1. GaSiSb (space group P-3m1): r2SCAN+rVV10 modulus of rigidity (G) 41 GPa, Young modulus 102 GPa
2. Li2Y2Zn15 (space group R-3m), (0001) slab: DFT-r2SCAN adsorption energy of the undissociated N2 molecule with the r²SCAN meta-GGA -0.46 eV